Benchmark for LaCo12B6 (R-3m)

Lattice constant a
- lab: 9.499 Å (SrNi12B6 type, 200 K)
- lab: 9.534 Å (SrNi12B6 type, 298 K)
- calculated, DFT (PBE): 9.448 Å
- calculated, DFT (PBEsol): 9.342 Å

Lattice constant c
- lab: 7.512 Å (SrNi12B6 type, 298 K)
- calculated, DFT (PBE): 7.445 Å
- calculated, DFT (PBEsol): 7.352 Å

Net moment
- lab: 0.285 μB (saturation moment per atom, 4 K, at 2 T)
- calculated, HSE06 hybrid DFT: 0.992 μB/atom
- calculated, DFT (PBEsol): 0.326 μB/atom
- calculated, SCAN+rVV10: 0.471 μB/atom
- calculated, DFT-LDA: 0.286 μB/atom
- calculated, DFT (PBE): 0.363 μB/atom
- calculated, r2SCAN meta-GGA: 0.503 μB/atom